First-principles data

Q: What does r2SCAN give for a random solid solution of Ni3Pt0.5Al0.5 (Pm-3m)?
A: The formation energy from the elements is -0.22 eV per atom.